Calculated properties

compound; symmetry; case; functional; remark; result
Yb₇Au₃; P6₃mc; -; r2SCAN; doubtful: the average over energy may be far from the value at the Fermi level itself, and can even change the other way; density of states within about 0.4 eV of the Fermi energy 6.523 states/eV per atom
Sc₂Fe₃Ir; P6₃/mmc; Mn dopant on a Fe site, 1/18 substitution; r2SCAN+rVV10; doubtful: the run may have ended in a false, metastable or unconverged electronic or spin state; "density of states within about 0.4 eV of the Fermi energy 0.861 states/eV per atom; spin polarization P close to the Fermi level -0.94 %; total spin moment m_s of the cell 2.155 μ_B; largest atomic spin magnetic moment 3.403 μ_B"